Calculated properties

According to r2SCAN meta-GGA, BaAu$_2$SnSe$_4$ in P-42$_1$c, No. 114 has a density of 6.82 g/cm³, an energy above competing phases of 24 meV/atom and a cohesive energy of 3.61 eV/atom.

According to r2SCAN+rVV10, Tl7RuP8O16F16 in C2/m has a density of 5.08 g/cm³, an energy above competing phases of 110 meV/atom and a cohesive energy of 4.52 eV/atom.

At the r2SCAN meta-GGA level, CoPSe in Pbca, No. 61 shows a density of 6.36 g/cm³, an energy above competing phases of -48 meV/atom and a cohesive energy of 4.02 eV/atom. Experiment gives it a density of 6.39 g/cm³ (pararammelsbergite type, 298 K, X-ray density).

At the r2SCAN meta-GGA level, Ta$_2$S$_3$ in P2$_1$/m, No. 11 shows a density of 8.53 g/cm³, an energy above competing phases of 64 meV/atom, a cohesive energy of 6.11 eV/atom and a states at Fermi level of 0.45 per eV per atom.

According to r2SCAN meta-GGA, calcite-type ScBO$_3$ in R-3c, No. 167 has a density of 3.44 g/cm³, an energy above competing phases of -24 meV/atom and a cohesive energy of 7.00 eV/atom. Experimentally, it has a density of 3.45 g/cm³ (calcite type).

According to r2SCANh, Sr7ZnSn8O24 in P4mm (no spin) has a density of 6.35 g/cm³.

According to r2SCAN meta-GGA, PtSnTe in Pca2$_1$, No. 29 has a density of 10.45 g/cm³, an energy above competing phases of -93 meV/atom and a cohesive energy of 4.30 eV/atom.

At the r2SCAN meta-GGA level, LiB2PN4 in I-42m shows a density of 3.36 g/cm³, an energy above competing phases of 325 meV/atom and a cohesive energy of 5.41 eV/atom.

According to r2SCAN meta-GGA, Mg6SnO8 in Fm-3m has a density of 4.19 g/cm³, an energy above competing phases of 64 meV/atom and a cohesive energy of 5.11 eV/atom.

According to r2SCAN meta-GGA, Hf$_5$Hg$_2$B$_8$ in P-3m1, No. 164 has a density of 12.60 g/cm³, a cohesive energy of 6.35 eV/atom and a states at Fermi level of 0.113 per eV per atom.

At the r2SCAN meta-GGA level, Ca3CrN3 in Cmcm shows a density of 3.30 g/cm³, an energy above competing phases of -53 meV/atom and a cohesive energy of 4.53 eV/atom.

At the r2SCAN meta-GGA level, NaBa$_4$B$_3$N$_6$ in Im-3m, No. 229 shows a density of 4.62 g/cm³, an energy above competing phases of -39 meV/atom and a cohesive energy of 5.22 eV/atom. When NaBa4B3N6 (Im-3m) is measured, the density is 4.61 g/cm³ (cubic, calculated from X-ray cell).